First-principles data

When substitutional bismuth on the selenium site (next to 3 Cd and 1 Ga) in AgCd2GaS2Se2 [Cm] (substituted fraction x = 1/8) is calculated with r²SCAN+D3(BJ)-ATM (remark: doubtful: the moment doesn't fit the electron count, so bands are partly filled on this k-mesh), the net spin moment of the cell is 0.765 μB and the largest spin moment on one atom is 0.205 μB.
When AuAg2In [I4/mmm] is calculated with PET-OMat-S (machine-learned potential), the shear modulus (Hill average) is 19.89 GPa, the Young's modulus (Hill average) is 55.40 GPa, the elastic constant C11 is 100.1 GPa, the elastic constant C12 is 89.28 GPa, the elastic constant C13 is 70.38 GPa and the elastic constant C33 is 111.2 GPa.
When Mg2Cd2S3Se [P4/mmm] is calculated with WC, the density of states within about 0.4 eV of the Fermi level is 0.085 states/eV per atom.
We ran r2SCAN on Sb substituting for Te in CsAcTe2 [R-3m] (7.14% Sb) and found that its lattice constant a is 4.931 Å, its lattice constant c is 26.73 Å and its change in volume per atom is 0.406 %.
We ran r2SCAN on the LaTaO4(001) surface [I41/a] (thickness t = 5.7 Å) and found that its surface energy is 0.79 J/m².
When the PdAuIn4(101) surface [P4/mmm] (thickness t = 7.4 Å) is calculated with r2SCAN, the surface energy is 0.72 J/m².
We ran HISS on the Ga5N2P2As(100) surface [Imm2] (thickness t = 3.6 Å) and found that its computed smallest direct gap is 1.695 eV.
We ran HISS on the Y2PdAg(110) surface [P4/mmm] (thickness t = 19.8 Å) (remark: doubtful: it includes the strain energy of another functional's geometry) and found that its surface energy is 1.02 J/m².
We ran HSE06 on Co2HfGe2 [Fmmm] and found that its density of states within about 0.4 eV of the Fermi level is 0.325 states/eV per atom.
When a sheet of In2TeSe [P-3m1] (2 layers) is calculated with r²SCAN+rVV10, the ionization potential is 5.76 eV.
We ran MVS on the V3Mn(110) surface [Fm-3m] (thickness t = 4.1 Å) and found that its computed band gap is 0.00 eV.
When SrIrBN [P4/nmm] is calculated with PBEsol, the lowest optical phonon at the zone centre (negative if imaginary) is 92.16 cm⁻¹.
When a neutral missing indium atom (next to 12 Cu) in NiCu5In2 [P4/mmm] (vs. pure elements, 32 atoms/cell) is calculated with r²SCAN+rVV10, the defect formation energy is 1.64 eV.
We ran r²SCAN+SOC on the IrBiTe(001) surface [P213] (thickness t = 16.3 Å) (remark: doubtful: it includes the strain energy of another functional's geometry) and found that its surface energy is 0.88 J/m².
When Sc12In3Sn [P4/mmm] is calculated with mTASK, the density of states within about 0.4 eV of the Fermi level is 1.369 states/eV per atom.
When Co3CuSn6 [P3m1] is calculated with MACE-MPA-0 (machine-learned potential), the volume is 19.3 Å³ per atom.